DFT results

1. Ti3Co2Cu (space group P4/mmm), (110)-oriented surface, film thickness 4.2 Å: DFT (PBEsol) vacuum work function 4.16 eV
2. CoIn5 (space group I4/mcm), (100) surface, 3.5 Å film: WC (remark: doubtful) vacuum work function 3.45 eV